Simulation summary

| Formula | Symmetry | Case | Method | Remark | net magnetization [μB/atom] | measured |
|---|---|---|---|---|---|---|
| SrReF₆ | R3̄m | with the lattice vectors of BaReF₆ | DFT-PBEsol | - | 0.38 | - |
| ZrMn6GaPb5 | P-6m2 | - | DFT (LDA) | not the ground state | 1.09 | - |
| LaMnTiSi₂ | I4̄m2 | with the lattice vectors of LaMnTiGe₂ | DFT (LDA) | - | 0.25 | - |
| Co₄Ga | I4/m | - | DFT-HSE06 | - | 1.31 | - |
| HfZrMn₄ | F4̄3m | parallel spin alignment | WC | - | 0.47 | - |
| Fe₁₄AlSi | Cmmm | - | GAM | - | 2.15 | - |
| HfV₃O₆ | R3̄ | with the lattice vectors of HfNb₃O₆ | DFT-PBEsol | - | 0.59 | - |
| Ba3HfTiMnO9 | P3m1 | - | PBEsol+SOC | - | 0.20 | - |
| cubic Laves phase YCo₂ | Fd3̄m | - | DFT-r2SCAN | - | 0.66 | YCo2 (amorphous): saturation moment per atom = 1.07 μB (per Co atom, extrapolated to 0 K) |
| FeCoSi | P3m1 | +2% (112̄0) biaxial strain, out-of-plane dimension fixed | MGGAC | - | 1.01 | - |
| chromium thiochloride | Pmmn | - | rev-vdW-DF2+SOC | - | 1.00 | - |
| ferrous telluride | Cmcm | with the lattice vectors of VTe | AM05 | - | 0.00 | - |
| Fe₆PtGe | P4/mmm | - | DFT-PBEsol | - | 1.71 | - |
| CsGdO2 | P63/mmc | - | DFT-HSE06 | - | 1.75 | - |
| manganese aluminum | Pm3̄m | +2.4% isotropic strain within the (001) plane | MN12-SX | - | 1.62 | - |
| Rb3RhO4 | I4/mmm | - | v2-sregTM | - | 0.25 | - |